formula; case; theory; remark; result
Si(100)-(2×1):H with one H on each dimer atom; "etch step (*Si)SiF3 + HF(g) → *SiH + SiF4(g) (HF breaking the last Si-Si back bond; once the site has reacted with 2 HF), periodic surface cell, 1.18 nm² in area"; r2SCAN+rVV10; not checked against measurements; "adsorption energy before reaction (negative if bound) -0.28 eV; E_rxn, isolated reactants to isolated products -1.50 eV; reaction energy before product desorption, relative to the separated reactants -1.78 eV; reaction energy of the product desorption step 0.28 eV"
α-cristobalite SiO2(101) with 4.9 single silanols per nm²; etch step (*O)3Si(OH) + H2O(g) → (*O)2Si(OH)2 + *OH (H2O breaking the Si-O back bond, with a neighbouring group of the surface as the proton's relay), 1.63 nm² cell; RPBE//r2SCAN+rVV10; not checked against measurements; "reactant adsorption energy (negative if bound) -0.40 eV; reaction energy from separated reactants to product 0.99 eV; reaction energy at the most favourable site found (product relative to separated reactants) 0.32 eV"